formula, case, functional, remark, result
"hydroxylated monoclinic ZrO2(-111), with 4.5 bridging OH per nm²", "reaction O-H* + HfCl4 → O-HfCl3* + HCl at a full inhibitor layer of acetylacetone (enol) (bound by Hacac + OH* → C5H7O2* + H2O; 3.0 per nm²), 1.33 nm² cell, gas at 10 Pa", transition-state theory on HSE06-D3(BJ)//r2SCAN+rVV10, "not checked against measurements; from a constrained structure, not a true saddle; with estimated vibrations", "log10 of the net rate per site in s⁻¹ at 150 °C, ignoring competing reactions 0.2; log10 of the net rate per site in s⁻¹ at 250 °C, ignoring competing reactions 0.0; log10 of the net rate per site in s⁻¹ at 350 °C, ignoring competing reactions 0.0"
the product complex of the gas-phase ligand exchange NbF5 + SiH2Cl2 → NbClF4 + SiH2ClF, singlet, PW6B95-D3(BJ)//ωB97X-D3(BJ), not checked against measurements, ΔH_298 with respect to the isolated reactants -44.9 kJ mol⁻¹